Calculated properties

| formula | space group | method | calculated E_gap [eV] |
|---|---|---|---|
| Sc4AsTeSeS | P2/m, monoclinic | HSE06 | 0.00 |